DFT (r2SCAN) predicts that Bi₃As₅Te₆ (Pm) has a Bi–neighbour distance averaged over the 3 closest atoms of 2.904 angstrom.
DFT (r2SCAN) predicts that BiSb₃O₂S₄ (Cm) has a Bi–neighbour distance averaged over the 3 closest atoms of 2.209 angstrom and a Sb–neighbour distance averaged over the 3 closest atoms of 2.445 angstrom.